Mo₂Nb (Cmcm), pressure: 4 GPa | PBEsol | DOS near E_F (about ±0.2 eV) 0.511 states/eV per atom
1T-MnSe₂, +0.75% (0001) biaxial strain | r2SCAN+rVV10+SOC | DOS near E_F (about ±0.2 eV) 0.280 states/eV per atom | maximum spin magnetic moment on a single atom 3.460 Bohr magnetons | max. abs. orbital moment on a single atom 0.024 Bohr magnetons; vs expt.: unstrained MnSe2 (pyrite, Pa-3): ordered moment 5 μB (for Mn)
MgPd2Cu (Fm-3m) | PBEsol | DOS near E_F (about ±0.2 eV) 0.183 states/eV per atom | average v_F 9.381 10⁵ m/s | G_H 54.55 GPa | isotropic Young's modulus in the Voigt–Reuss–Hill (VRH) scheme 145.0 GPa | C11 175.5 GPa | C12 124.6 GPa
La2NiZn (Amm2), +3% biaxial strain in the (001) plane, other dimensions held | r2SCAN | DOS near E_F (about ±0.2 eV) 0.905 states/eV per atom | average v_F 2.416 10⁵ m/s | energy relative to the unstrained structure 14.07 meV/atom | mean biaxial stress (tension positive) 2.781 GPa
Co4Pt (Immm) | LDA | DOS near E_F (about ±0.2 eV) 1.151 states/eV per atom | spin polarization ratio near the Fermi energy -66.54 % | maximum spin magnetic moment on a single atom 1.673 Bohr magnetons
InPdPtSc (F4̄3m), -1.2% (111) biaxial strain | PBEsol | DOS near E_F (about ±0.2 eV) 0.468 states/eV per atom | average v_F 6.642 10⁵ m/s | energy relative to the unstrained structure 4.258 meV/atom | mean biaxial stress (tension positive) -3.375 GPa
Zn₂Ag₂ZrSr (P3̄m1) | r2SCAN | DOS near E_F (about ±0.2 eV) 0.654 states/eV per atom | orientationally averaged unscreened plasma frequency 4.120 eV | ħω_p,ab 4.837 eV | ρ × λ (directional average) 14.83 10⁻¹⁶ Ω m² | ab-plane ρ × λ 11.00 10⁻¹⁶ Ω m²
SnYCu (P6₃mc) | HISS | DOS near E_F (about ±0.2 eV) 0.100 states/eV per atom
AlRu₂Nb (Fm3̄m), +1.5% (001) biaxial strain, out-of-plane dimension fixed | rev-vdW-DF2 | DOS near E_F (about ±0.2 eV) 0.069 states/eV per atom | energy relative to the unstrained structure 11.12 meV/atom | mean biaxial stress (tension positive) 7.850 GPa
MoTiNbS₆ (P3m1) | PBEsol | DOS near E_F (about ±0.2 eV) 0.447 states/eV per atom
PdLaSi (P6̄m2), under uniaxial strain of +2.4% in the [11̄00] direction, other dimensions fixed | AM05 | DOS near E_F (about ±0.2 eV) 0.822 states/eV per atom | average v_F 3.546 10⁵ m/s | energy relative to the unstrained structure 5.684 meV/atom | uniaxial stress (tension positive) 3.408 GPa
RuZr₂Si₂ (Immm), -1% strain applied along the [001] axis | PBEsol | DOS near E_F (about ±0.2 eV) 0.571 states/eV per atom | energy relative to the unstrained structure 1.475 meV/atom | uniaxial stress (tension positive) -2.881 GPa
CdRbCs₂F₆ (C2/m) | HSE06 (remark: doubtful: the cells may differ in a second way, such as a distortion that only some of them made, so their differences needn't come from the stated change) | DOS near E_F (about ±0.2 eV) 0.638 states/eV per atom
YLaSeTe (R3m) | r2SCAN | DOS near E_F (about ±0.2 eV) 0.424 states/eV per atom | average v_F 4.250 10⁵ m/s | orientationally averaged unscreened plasma frequency 2.834 eV | ħω_p,ab 3.257 eV | Drude plasma energy ħω_p along the c axis 1.699 eV | ρ × λ (directional average) 32.92 10⁻¹⁶ Ω m²
PdZr₂Sb₃ (P4̄m2) | LDA | DOS near E_F (about ±0.2 eV) 0.540 states/eV per atom
SnNi₃ (P6₃/mmc), +0.8% (0001) biaxial strain | r2SCAN | DOS near E_F (about ±0.2 eV) 0.580 states/eV per atom | energy relative to the unstrained structure 1.661 meV/atom | mean biaxial stress (tension positive) 2.586 GPa
B2 PdLi | HSE06 | DOS near E_F (about ±0.2 eV) 0.164 states/eV per atom | average v_F 13.85 10⁵ m/s
RhAl7 (P4/mmm) | r2SCAN-L | DOS near E_F (about ±0.2 eV) 0.335 states/eV per atom
SrAuO2 (P4/mmm) | WC | DOS near E_F (about ±0.2 eV) 0.121 states/eV per atom
Al₂RhTi (P4/mmm), with the lattice vectors of TiAgAl₂ | r2SCAN | DOS near E_F (about ±0.2 eV) 0.628 states/eV per atom | average v_F 3.880 10⁵ m/s
Ti5InAl4 (P4/mmm) | r2SCAN+rVV10 | DOS near E_F (about ±0.2 eV) 0.787 states/eV per atom
WNb (Pm3̄m) | HSEsol | DOS near E_F (about ±0.2 eV) 0.605 states/eV per atom | average v_F 8.067 10⁵ m/s
Au₃NiMg₂ (R3̄m) | LDA | DOS near E_F (about ±0.2 eV) 0.463 states/eV per atom
SnHfSe₄ (P2/m), with the lattice vectors of HfTiSe₄ | r2SCAN | DOS near E_F (about ±0.2 eV) 0.136 states/eV per atom
L12 TaRh3 (Pm-3m), -3.6% uniaxial strain along [110] | PBEsol+SOC | DOS near E_F (about ±0.2 eV) 0.524 states/eV per atom | average v_F 5.295 10⁵ m/s | energy relative to the unstrained structure 29.59 meV/atom | uniaxial stress (tension positive) -19.32 GPa
ZnTi₂Sb₃ (P4̄m2) | LAK | DOS near E_F (about ±0.2 eV) 0.623 states/eV per atom
Zr₂GeC (R3m), with the lattice vectors of Ti₂GeC | r2SCAN-L | DOS near E_F (about ±0.2 eV) 0.384 states/eV per atom | average v_F 5.351 10⁵ m/s
IrRh₃Mg₄ (R3̄m) | LDA+SOC | DOS near E_F (about ±0.2 eV) 0.821 states/eV per atom
Ga₂NiRhLa (I4̄m2), with the lattice vectors of SrRhNiGa₂ | LDA (VWN) | DOS near E_F (about ±0.2 eV) 0.702 states/eV per atom
TaNb2Si2 (P4/mbm) | HSE06 | DOS near E_F (about ±0.2 eV) 0.460 states/eV per atom
Ga₂LuGe₂ (I4/mmm), with the lattice vectors of LaGa₂Ge₂ | r2SCAN | DOS near E_F (about ±0.2 eV) 0.359 states/eV per atom | orientationally averaged unscreened plasma frequency 7.334 eV | ħω_p,ab 8.535 eV | Drude plasma energy ħω_p along the c axis 3.959 eV | ρ × λ (directional average) 10.57 10⁻¹⁶ Ω m² | ab-plane ρ × λ 8.155 10⁻¹⁶ Ω m²
HgSbP (P3m1) | PBEsol | DOS near E_F (about ±0.2 eV) 0.293 states/eV per atom | average v_F 9.548 10⁵ m/s | G_H 18.27 GPa | isotropic Young's modulus in the Voigt–Reuss–Hill (VRH) scheme 48.51 GPa | C11 89.86 GPa | C12 24.73 GPa